DFT results

compound; symmetry; functional; volume [Å³ per atom]
Ba2SrSi6; #148; DFT (r2SCAN); 24.9